V₂PdO₆ (P-1, #2) (temperature: 300) was studied in r2SCAN+U, where its maximum directional κL at room temperature from the r2SCAN+U phonon Boltzmann transport equation equals 10.72 W/(m K), its orientation-averaged κph at room temperature with all elements monoisotopic (Boltzmann transport, r2SCAN with a Hubbard U correction) equals 8.12 W/(m K), its four-phonon contribution to the total scattering rate of heat-carrying phonons at room temperature (BTE, r2SCAN+U) equals 6.6 %, its thermal-conductivity-weighted median phonon mean free path Λ50 at room temperature (Boltzmann transport, r2SCAN with Hubbard U) equals 13.3 nm, its κph,a (300 K, r2SCAN+U BTE) equals 9.87 W/(m K) and its lattice contribution to the thermal conductivity along b at room temperature (Peierls–Boltzmann equation, r2SCAN with a Hubbard U correction) equals 8.84 W/(m K).
Within r2SCAN+U, MoLaO₃ (Pnma, #62) (temperature: 300) (remark: without scattering by spins) is found to have a maximum directional κL at room temperature from the r2SCAN+U phonon Boltzmann transport equation of 5.42 W/(m K), an orientation-averaged κph at room temperature with all elements monoisotopic (Boltzmann transport, r2SCAN with a Hubbard U correction) of 5.28 W/(m K), a κph,a (300 K, r2SCAN+U BTE) of 5.28 W/(m K), a lattice contribution to the thermal conductivity along b at room temperature (Peierls–Boltzmann equation, r2SCAN with a Hubbard U correction) of 5.01 W/(m K) and a c-axis lattice thermal conductivity at room temperature from the Boltzmann transport equation with r2SCAN+U of 5.42 W/(m K).
Ni₄MgO₈ (R-3m, #166) (temperature: 300) was studied in r2SCAN+U (remark: without scattering by spins), where its maximum directional κL at room temperature from the r2SCAN+U phonon Boltzmann transport equation equals 39.45 W/(m K), its orientation-averaged κph at room temperature with all elements monoisotopic (Boltzmann transport, r2SCAN with a Hubbard U correction) equals 32.55 W/(m K), its κph,a (300 K, r2SCAN+U BTE) equals 39.45 W/(m K), its lattice contribution to the thermal conductivity along b at room temperature (Peierls–Boltzmann equation, r2SCAN with a Hubbard U correction) equals 39.45 W/(m K) and its c-axis lattice thermal conductivity at room temperature from the Boltzmann transport equation with r2SCAN+U equals 15.08 W/(m K).
Within r2SCAN+U, WFe₂O₆ (P4₂/mnm, #136) (temperature: 300) (remark: without scattering by spins) is found to have a maximum directional κL at room temperature from the r2SCAN+U phonon Boltzmann transport equation of 7.42 W/(m K), an orientation-averaged κph at room temperature with all elements monoisotopic (Boltzmann transport, r2SCAN with a Hubbard U correction) of 7.23 W/(m K), a κph,a (300 K, r2SCAN+U BTE) of 7.42 W/(m K), a lattice contribution to the thermal conductivity along b at room temperature (Peierls–Boltzmann equation, r2SCAN with a Hubbard U correction) of 7.42 W/(m K) and a c-axis lattice thermal conductivity at room temperature from the Boltzmann transport equation with r2SCAN+U of 6.74 W/(m K).
Within r2SCAN+U, Gd2ZrO5 (P21/c) (temperature: 300) (remark: without scattering by spins) is found to have a maximum directional κL at room temperature from the r2SCAN+U phonon Boltzmann transport equation of 2.15 W/(m K), an orientation-averaged κph at room temperature with all elements monoisotopic (Boltzmann transport, r2SCAN with a Hubbard U correction) of 1.81 W/(m K), a κph,a (300 K, r2SCAN+U BTE) of 1.67 W/(m K), a lattice contribution to the thermal conductivity along b at room temperature (Peierls–Boltzmann equation, r2SCAN with a Hubbard U correction) of 2.15 W/(m K) and a c-axis lattice thermal conductivity at room temperature from the Boltzmann transport equation with r2SCAN+U of 1.51 W/(m K).
Cu₂MgP₂O₈ (P2₁/c, #14) (temperature: 300) was studied in r2SCAN+U (remark: without scattering by spins), where its maximum directional κL at room temperature from the r2SCAN+U phonon Boltzmann transport equation equals 2.70 W/(m K), its orientation-averaged κph at room temperature with all elements monoisotopic (Boltzmann transport, r2SCAN with a Hubbard U correction) equals 2.31 W/(m K), its κph,a (300 K, r2SCAN+U BTE) equals 1.99 W/(m K), its lattice contribution to the thermal conductivity along b at room temperature (Peierls–Boltzmann equation, r2SCAN with a Hubbard U correction) equals 2.26 W/(m K) and its c-axis lattice thermal conductivity at room temperature from the Boltzmann transport equation with r2SCAN+U equals 2.65 W/(m K).
Within r2SCAN+U, double perovskite Ba2NiMoO6 (Fm-3m) (temperature: 300, grain: 50) (remark: without scattering by spins) is found to have a maximum directional κL at room temperature from the r2SCAN+U phonon Boltzmann transport equation of 6.58 W/(m K), an orientation-averaged κph at room temperature with all elements monoisotopic (Boltzmann transport, r2SCAN with a Hubbard U correction) of 6.68 W/(m K), a κph,a (300 K, r2SCAN+U BTE) of 6.58 W/(m K), a lattice contribution to the thermal conductivity along b at room temperature (Peierls–Boltzmann equation, r2SCAN with a Hubbard U correction) of 6.58 W/(m K) and a c-axis lattice thermal conductivity at room temperature from the Boltzmann transport equation with r2SCAN+U of 6.58 W/(m K).
spinel ZnFe2O4 (Fd-3m) (temperature: 300) was studied in r2SCAN+U (remark: without scattering by spins), where its maximum directional κL at room temperature from the r2SCAN+U phonon Boltzmann transport equation equals 19.84 W/(m K), its orientation-averaged κph at room temperature with all elements monoisotopic (Boltzmann transport, r2SCAN with a Hubbard U correction) equals 20.07 W/(m K), its κph,a (300 K, r2SCAN+U BTE) equals 19.84 W/(m K), its lattice contribution to the thermal conductivity along b at room temperature (Peierls–Boltzmann equation, r2SCAN with a Hubbard U correction) equals 19.84 W/(m K) and its c-axis lattice thermal conductivity at room temperature from the Boltzmann transport equation with r2SCAN+U equals 19.84 W/(m K). In experiments on it, the thermal conductivity is 0.0406 W/(cm K) (ceramic, 293 K, sintered at 1300 C) and the thermal conductivity is 6.28 W/(m K) (normal spinel, 298 K, approximate value).
Within r2SCAN+U, WLuO₄ (P-1, #2) (temperature: 300) is found to have a maximum directional κL at room temperature from the r2SCAN+U phonon Boltzmann transport equation of 5.26 W/(m K), an orientation-averaged κph at room temperature with all elements monoisotopic (Boltzmann transport, r2SCAN with a Hubbard U correction) of 4.90 W/(m K), a four-phonon contribution to the total scattering rate of heat-carrying phonons at room temperature (BTE, r2SCAN+U) of 4.4 %, a thermal-conductivity-weighted median phonon mean free path Λ50 at room temperature (Boltzmann transport, r2SCAN with Hubbard U) of 16.8 nm, a κph,a (300 K, r2SCAN+U BTE) of 4.85 W/(m K) and a lattice contribution to the thermal conductivity along b at room temperature (Peierls–Boltzmann equation, r2SCAN with a Hubbard U correction) of 4.87 W/(m K).
Within r2SCAN+U, Ti₂VP₃O₁₂ (Cmcm, #63) (temperature: 300) (remark: without scattering by spins) is found to have a maximum directional κL at room temperature from the r2SCAN+U phonon Boltzmann transport equation of 18.92 W/(m K), an orientation-averaged κph at room temperature with all elements monoisotopic (Boltzmann transport, r2SCAN with a Hubbard U correction) of 15.01 W/(m K), a κph,a (300 K, r2SCAN+U BTE) of 18.92 W/(m K), a lattice contribution to the thermal conductivity along b at room temperature (Peierls–Boltzmann equation, r2SCAN with a Hubbard U correction) of 15.28 W/(m K) and a c-axis lattice thermal conductivity at room temperature from the Boltzmann transport equation with r2SCAN+U of 10.62 W/(m K).
Ni₃ZnMgO₈ (R3m, #160) (temperature: 300) was studied in r2SCAN+U, where its maximum directional κL at room temperature from the r2SCAN+U phonon Boltzmann transport equation equals 18.99 W/(m K), its orientation-averaged κph at room temperature with all elements monoisotopic (Boltzmann transport, r2SCAN with a Hubbard U correction) equals 18.69 W/(m K), its four-phonon contribution to the total scattering rate of heat-carrying phonons at room temperature (BTE, r2SCAN+U) equals 3.6 %, its thermal-conductivity-weighted median phonon mean free path Λ50 at room temperature (Boltzmann transport, r2SCAN with Hubbard U) equals 118.2 nm, its κph,a (300 K, r2SCAN+U BTE) equals 18.99 W/(m K) and its lattice contribution to the thermal conductivity along b at room temperature (Peierls–Boltzmann equation, r2SCAN with a Hubbard U correction) equals 18.99 W/(m K).
In₂Zn₃Te₆ (C2, #5) (temperature: 300) was studied in r2SCAN+U, where its maximum directional κL at room temperature from the r2SCAN+U phonon Boltzmann transport equation equals 3.99 W/(m K), its orientation-averaged κph at room temperature with all elements monoisotopic (Boltzmann transport, r2SCAN with a Hubbard U correction) equals 3.80 W/(m K), its four-phonon contribution to the total scattering rate of heat-carrying phonons at room temperature (BTE, r2SCAN+U) equals 9.9 %, its thermal-conductivity-weighted median phonon mean free path Λ50 at room temperature (Boltzmann transport, r2SCAN with Hubbard U) equals 92.1 nm, its κph,a (300 K, r2SCAN+U BTE) equals 3.88 W/(m K) and its lattice contribution to the thermal conductivity along b at room temperature (Peierls–Boltzmann equation, r2SCAN with a Hubbard U correction) equals 3.56 W/(m K).
Within r2SCAN+U, Ga₂Mn₂MgO₈ (Imm2, #44) (temperature: 300) (remark: without scattering by spins) is found to have a maximum directional κL at room temperature from the r2SCAN+U phonon Boltzmann transport equation of 19.59 W/(m K), an orientation-averaged κph at room temperature with all elements monoisotopic (Boltzmann transport, r2SCAN with a Hubbard U correction) of 18.26 W/(m K), a κph,a (300 K, r2SCAN+U BTE) of 17.65 W/(m K), a lattice contribution to the thermal conductivity along b at room temperature (Peierls–Boltzmann equation, r2SCAN with a Hubbard U correction) of 19.59 W/(m K) and a c-axis lattice thermal conductivity at room temperature from the Boltzmann transport equation with r2SCAN+U of 17.16 W/(m K).